DFT results

An O atom (neighbours Ga at 1.88 Å (which has 5 O), In at 2.01 Å (5 O), In at 2.09 Å (6 O)) in non-crystalline InGaZnO₄ formed by cooling at 270 kelvin per picosecond (quenched sample #8, defects: none, rearranged to lower energy, broadening: 1 eV, energy calibration: measured ZnO peak) was studied in r²SCAN with a full core hole (remark: such values missed their lab check; a learned potential made the glass), where its onset of the O K-edge absorption (where the cross-section reaches 0.25 Mb) equals 531.22 eV, its centroid of the O K-edge absorption (over 528 to 548 eV) equals 538.77 eV, its peak energy of the O K-edge absorption (1st of 4 peaks) equals 532.4 eV, its peak energy of the O K-edge absorption (2nd of 4 peaks) equals 534.8 eV, its peak energy of the O K-edge absorption (3rd of 4 peaks) equals 538.7 eV and its peak energy of the O K-edge absorption (4th of 4 peaks) equals 545.3 eV.
An O atom (neighbours Ga at 1.83 Å (which has 4 O), Ga at 1.92 Å (4 O), Ga at 1.98 Å (5 O); 1.82 Å from the defect) at an O vacancy (charge +2; the missing O was bonded to 3 Ga; nearest metals Ga at 2.0 Å, Ga at 2.2 Å, Ga at 2.6 Å, Ga at 3.1 Å and Ga at 3.4 Å) in a-Ga₂O₃ (smeared by 1 eV, energy axis anchored to the peak position measured for ZnO) was studied in LAK with a full core hole on r²SCAN geometries (remark: such values missed their lab check; a learned potential made the glass), where its onset of the O K-edge absorption (where the cross-section reaches 0.25 Mb) equals 532.50 eV, its centroid of the O K-edge absorption (over 528 to 548 eV) equals 538.68 eV, its peak energy of the O K-edge absorption (1st of 3 peaks) equals 534.1 eV, its peak energy of the O K-edge absorption (2nd of 3 peaks) equals 539.0 eV and its peak energy of the O K-edge absorption (3rd of 3 peaks) equals 545.8 eV.
An O atom (neighbours Ga at 1.90 Å (which has 4 O), Zn at 1.98 Å (4 O), Zn at 2.05 Å (4 O), Zn at 2.10 Å (4 O); 1.75 Å from the defect) at an O vacancy (charge +2; the missing O was bonded to 2 Ga and 2 Zn; nearest metals Ga at 1.8 Å, Zn at 2.3 Å, Zn at 2.6 Å, Ga at 2.6 Å and Zn at 3.0 Å) in amorphous Ga-Zn oxide (Ga:Zn = 2:1) (1 eV broadening, energy scale calibrated to ZnO's measured peak) was studied in r²SCAN with half a core hole (remark: such values missed their lab check; a learned potential made the glass; includes a lasting rearrangement of the glass), where its onset of the O K-edge absorption (where the cross-section reaches 0.25 Mb) equals 531.90 eV, its centroid of the O K-edge absorption (over 528 to 548 eV) equals 538.85 eV, its peak energy of the O K-edge absorption (1st of 3 peaks) equals 533.3 eV, its peak energy of the O K-edge absorption (2nd of 3 peaks) equals 537.7 eV and its peak energy of the O K-edge absorption (3rd of 3 peaks) equals 542.3 eV.
An O atom (neighbours Ga at 1.93 Å (which has 4 O), Ga at 2.00 Å (5 O), In at 2.17 Å (5 O), In at 2.46 Å (5 O)) in non-crystalline In–Ga–Zn oxide with [In]:[Ga]:[Zn] = 3:2:1 (quenched structure 8, no defects, broadening of 1 eV, energy axis shifted so the ZnO peak matches experiment) was studied in r²SCAN with half a core hole (remark: such values missed their lab check; a learned potential made the glass), where its onset of the O K-edge absorption (where the cross-section reaches 0.25 Mb) equals 532.43 eV, its centroid of the O K-edge absorption (over 528 to 548 eV) equals 538.46 eV, its peak energy of the O K-edge absorption (1st of 3 peaks) equals 534.7 eV, its peak energy of the O K-edge absorption (2nd of 3 peaks) equals 537.6 eV and its peak energy of the O K-edge absorption (3rd of 3 peaks) equals 546.4 eV.
An O atom (neighbours Ga at 1.95 Å (which has 4 O), Ga at 1.99 Å (4 O), Zn at 2.11 Å (5 O), In at 2.33 Å (5 O); 1.64 Å from the defect) at an O vacancy (charge +2; the missing O was bonded to 2 In, 1 Ga and 1 Zn; nearest metals Ga at 1.6 Å, Zn at 1.9 Å, In at 2.5 Å, In at 2.7 Å and In at 3.3 Å) in non-crystalline In–Ga–Zn oxide with [In]:[Ga]:[Zn] = 2:1:2 (smeared by 1 eV, energy axis anchored to the peak position measured for ZnO) was studied in LAK with a full core hole on r²SCAN geometries (remark: such values missed their lab check; a learned potential made the glass; includes a lasting rearrangement of the glass), where its onset of the O K-edge absorption (where the cross-section reaches 0.25 Mb) equals 531.55 eV, its centroid of the O K-edge absorption (over 528 to 548 eV) equals 538.66 eV, its peak energy of the O K-edge absorption (1st of 3 peaks) equals 532.8 eV, its peak energy of the O K-edge absorption (2nd of 3 peaks) equals 539.7 eV and its peak energy of the O K-edge absorption (3rd of 3 peaks) equals 545.4 eV.
Within r²SCAN with half a core hole, the O atom (of those within 4 Å) whose 1s level changes most at an O vacancy (charge +2) in non-crystalline In–Ga–Zn oxide with [In]:[Ga]:[Zn] = 3:1:1 (remark: such values missed their lab check; a learned potential made the glass; some sites aren't minima in HSE06; some sites include a lasting rearrangement of the glass) is found to have an onset of the O K-edge absorption (where the cross-section reaches 0.25 Mb, with 1 eV broadening, calibrated to ZnO's measured peak, mean over 34 sites) of 531.55 eV, an onset of the O K-edge absorption (where the cross-section reaches 0.25 Mb, with 1 eV broadening, calibrated to ZnO's measured peak, lowest of 34 sites) of 530.54 eV, an onset of the O K-edge absorption (where the cross-section reaches 0.25 Mb, with 1 eV broadening, calibrated to ZnO's measured peak, highest of 34 sites) of 532.63 eV, a scatter (1σ) of the onset of the O K-edge absorption (over 34 sites) of 0.56 eV and an onset of the O K-edge absorption (where the cross-section reaches 0.25 Mb, with 1 eV broadening, calibrated to ZnO's measured peak, mean over the 5 sites where it's bonded to 2 In, 1 Ga and 1 Zn) of 531.63 eV.
An O atom (neighbours Ga at 1.84 Å (which has 4 O), Ga at 1.84 Å (4 O), In at 2.14 Å (7 O)) in amorphous oxide of In and Ga in the atomic ratio 1:2 (quenched structure 3, no defects, broadening of 1 eV, energy axis shifted so the ZnO peak matches experiment) was studied in r²SCAN with half a core hole (remark: such values missed their lab check; a learned potential made the glass), where its onset of the O K-edge absorption (where the cross-section reaches 0.25 Mb) equals 532.79 eV, its centroid of the O K-edge absorption (over 528 to 548 eV) equals 539.31 eV, its peak energy of the O K-edge absorption (1st of 2 peaks) equals 534.4 eV and its peak energy of the O K-edge absorption (2nd of 2 peaks) equals 538.4 eV.
An O atom (neighbours Ga at 1.82 Å (which has 4 O), Ga at 1.94 Å (3 O), Ga at 1.96 Å (5 O); 2.8 Å from the defect) at an O vacancy (charge 0; the missing O was bonded to 3 Ga; nearest metals Ga at 1.5 Å, Ga at 1.7 Å, Ga at 2.7 Å, Zn at 3.1 Å and Zn at 3.2 Å) in amorphous oxide of Ga and Zn in the atomic ratio 1:1 (smeared by 1 eV, energy axis anchored to the peak position measured for ZnO) was studied in LAK with a full core hole on r²SCAN geometries (remark: such values missed their lab check; a learned potential made the glass), where its onset of the O K-edge absorption (where the cross-section reaches 0.25 Mb) equals 532.51 eV, its centroid of the O K-edge absorption (over 528 to 548 eV) equals 538.73 eV, its peak energy of the O K-edge absorption (1st of 3 peaks) equals 535.6 eV, its peak energy of the O K-edge absorption (2nd of 3 peaks) equals 540.2 eV and its peak energy of the O K-edge absorption (3rd of 3 peaks) equals 547.2 eV.
An O atom (neighbours Ga at 1.82 Å (which has 4 O), Ga at 1.87 Å (4 O), In at 2.15 Å (5 O)) in non-crystalline In–Ga–Zn oxide with [In]:[Ga]:[Zn] = 1:3:2 (quenched structure 7, no defects, broadening of 1 eV, energy axis shifted so the ZnO peak matches experiment) was studied in r²SCAN with half a core hole (remark: such values missed their lab check; a learned potential made the glass), where its onset of the O K-edge absorption (where the cross-section reaches 0.25 Mb) equals 532.62 eV, its centroid of the O K-edge absorption (over 528 to 548 eV) equals 539.23 eV, its peak energy of the O K-edge absorption (1st of 3 peaks) equals 534.6 eV, its peak energy of the O K-edge absorption (2nd of 3 peaks) equals 539.7 eV and its peak energy of the O K-edge absorption (3rd of 3 peaks) equals 546.7 eV.
Within r²SCAN with half a core hole, the mean spectrum of 8 random O atoms in amorphous oxide of In and Zn in the atomic ratio 2:1 (quenched structure 1, no defects, broadening of 1 eV, energy axis shifted so the ZnO peak matches experiment) (remark: such values missed their lab check; a learned potential made the glass) is found to have an onset of the O K-edge absorption (where the cross-section reaches 0.25 Mb) of 531.31 eV, a centroid of the O K-edge absorption (over 528 to 548 eV) of 538.48 eV, a peak energy of the O K-edge absorption (1st of 2 peaks) of 534.4 eV and a peak energy of the O K-edge absorption (2nd of 2 peaks) of 537.0 eV.
An O atom (neighbours Ga at 1.86 Å (which has 4 O), In at 2.17 Å (5 O), In at 2.22 Å (7 O), In at 2.41 Å (7 O)) in amorphous oxide of In and Ga in the atomic ratio 2:1 (quenched structure 4, no defects, broadening of 1 eV, energy axis shifted so the ZnO peak matches experiment) was studied in LAK with a full core hole on r²SCAN geometries (remark: such values missed their lab check; a learned potential made the glass), where its onset of the O K-edge absorption (where the cross-section reaches 0.25 Mb) equals 532.06 eV, its centroid of the O K-edge absorption (over 528 to 548 eV) equals 538.38 eV, its peak energy of the O K-edge absorption (1st of 2 peaks) equals 533.5 eV and its peak energy of the O K-edge absorption (2nd of 2 peaks) equals 538.5 eV.
Within r²SCAN with half a core hole, an O atom (neighbours Ga at 1.84 Å (which has 4 O), Ga at 1.96 Å (5 O), In at 2.12 Å (5 O)) in amorphous In-Ga oxide (In:Ga = 1:5) (defect-free, quenched sample 7, 1 eV broadening, energy scale calibrated to ZnO's measured peak) (remark: such values missed their lab check; a learned potential made the glass) is found to have an onset of the O K-edge absorption (where the cross-section reaches 0.25 Mb) of 532.09 eV, a centroid of the O K-edge absorption (over 528 to 548 eV) of 539.07 eV, a peak energy of the O K-edge absorption (1st of 3 peaks) of 535.0 eV, a peak energy of the O K-edge absorption (2nd of 3 peaks) of 537.5 eV and a peak energy of the O K-edge absorption (3rd of 3 peaks) of 539.6 eV.
An O atom (neighbours Zn at 1.92 Å (which has 4 O), Zn at 1.93 Å (4 O), Zn at 2.02 Å (3 O), Zn at 2.06 Å (5 O); 3.53 Å from the defect) at an O vacancy (charge 0; the missing O was bonded to 1 Ga and 3 Zn; nearest metals Zn at 1.7 Å, Zn at 1.8 Å, Zn at 1.9 Å, Ga at 3.0 Å and Zn at 3.2 Å) in amorphous oxide of Ga and Zn in the atomic ratio 1:2 (smeared by 1 eV, energy axis anchored to the peak position measured for ZnO) was studied in r²SCAN with half a core hole (remark: such values missed their lab check; a learned potential made the glass; includes a lasting rearrangement of the glass), where its onset of the O K-edge absorption (where the cross-section reaches 0.25 Mb) equals 531.71 eV, its centroid of the O K-edge absorption (over 528 to 548 eV) equals 538.91 eV, its peak energy of the O K-edge absorption (1st of 2 peaks) equals 537.4 eV and its peak energy of the O K-edge absorption (2nd of 2 peaks) equals 545.4 eV.
Within r²SCAN with a full core hole, the mean spectrum of 8 random O atoms in amorphous oxide of Ga and Zn in the atomic ratio 5:1 (quenched structure 7, no defects, broadening of 1 eV, energy axis shifted so the ZnO peak matches experiment) (remark: such values missed their lab check; a learned potential made the glass) is found to have an onset of the O K-edge absorption (where the cross-section reaches 0.25 Mb) of 532.65 eV, a centroid of the O K-edge absorption (over 528 to 548 eV) of 539.01 eV, a peak energy of the O K-edge absorption (1st of 2 peaks) of 534.8 eV and a peak energy of the O K-edge absorption (2nd of 2 peaks) of 538.0 eV.
An O atom (neighbours Zn at 2.08 Å (which has 4 O), In at 2.09 Å (5 O), In at 2.17 Å (5 O), In at 2.37 Å (6 O)) in amorphous oxide of In and Zn in the atomic ratio 5:1 (quenched structure 1, no defects, broadening of 1 eV, energy axis shifted so the ZnO peak matches experiment) was studied in r²SCAN with a full core hole (remark: such values missed their lab check; a learned potential made the glass), where its onset of the O K-edge absorption (where the cross-section reaches 0.25 Mb) equals 531.52 eV, its centroid of the O K-edge absorption (over 528 to 548 eV) equals 538.02 eV, its peak energy of the O K-edge absorption (1st of 3 peaks) equals 533.2 eV, its peak energy of the O K-edge absorption (2nd of 3 peaks) equals 537.4 eV and its peak energy of the O K-edge absorption (3rd of 3 peaks) equals 545.8 eV.
Within r²SCAN with a full core hole, a hydroxyl's O at interstitial H (charge +1) in amorphous In-Ga-Zn oxide (In:Ga:Zn = 1:4:1) (remark: such values missed their lab check; a learned potential made the glass; some sites include a lasting rearrangement of the glass) is found to have an onset of the O K-edge absorption (where the cross-section reaches 0.25 Mb, with 1 eV broadening, calibrated to ZnO's measured peak, mean over 32 sites) of 533.79 eV, an onset of the O K-edge absorption (where the cross-section reaches 0.25 Mb, with 1 eV broadening, calibrated to ZnO's measured peak, lowest of 32 sites) of 532.87 eV, an onset of the O K-edge absorption (where the cross-section reaches 0.25 Mb, with 1 eV broadening, calibrated to ZnO's measured peak, highest of 32 sites) of 534.38 eV, a scatter (1σ) of the onset of the O K-edge absorption (over 32 sites) of 0.31 eV, an onset of the O K-edge absorption (where the cross-section reaches 0.25 Mb, with 1 eV broadening, calibrated to ZnO's measured peak, mean over the 7 sites where it's bonded to 2 Ga) of 533.97 eV and an onset of the O K-edge absorption (where the cross-section reaches 0.25 Mb, with 1 eV broadening, calibrated to ZnO's measured peak, mean over the 6 sites where it's bonded to 1 Ga and 1 Zn) of 533.90 eV.